NbTiN2 (Pmm2); DFT-PBEsol; lowest optical phonon at the zone centre (negative if imaginary) 223.1 cm⁻¹; electron-phonon coupling constant λ 0.391; electrons' mean free path at 300 K 4.639 nm
RhPt5 (P2/m); hybrid DFT (HSE06); volume 15 Å³/atom
Rb2AuI (Fm-3m), on the lattice of Cs2AuI; hybrid DFT (HSE06); computed band gap 3.2 eV
Al2CuAgTe4 (I-4); optB88-vdW; volume 30 Å³/atom
Cs2AgAs (Cmcm), +1.5% biaxial strain in the (001) plane; DFT (r2SCAN); longest distance from Ag to its first shell of neighbours 2.546 Å; strain normal to the (001) plane -1.340 %
3R-AlAgO2, (10-10) in-plane biaxial strain of -1.5%; DFT (r2SCAN); energy relative to the unstrained cell 7.481 meV/atom; mean in-plane stress, positive in tension -7.202 GPa
ZnBeSe2 (I-42d); DFT (r2SCAN); formation energy -0.9 eV/atom
Co5Ge (Amm2); hybrid DFT (HSE06); computed band gap 0.0 eV
GaFe (P6/mmm); r2SCAN+SOC; density of states within about 0.2 eV of the Fermi level 0.450 states/eV per atom; largest spin moment on one atom 2.213 μB; largest orbital moment on one atom, in size 0.055 μB
CdI2-type SiS2, +1.2% shear deformation between [11-20] and [0001]; optB88-vdW; computed smallest direct gap 1.974 eV
In2Bi2Te5 (P-3m1); r2SCAN+D3(BJ); density of states within about 0.2 eV of the Fermi level 0.336 states/eV per atom
MgLaNi2P2 (P-3m1); MACE-MPA-0 (machine-learned potential); elastic constant C44 48.75 GPa; Poisson's ratio (Hill average) 0.280; longitudinal speed of sound in a polycrystal 5.160 km/s; transverse speed of sound in a polycrystal 2.852 km/s; elastic Debye temperature 371.7 K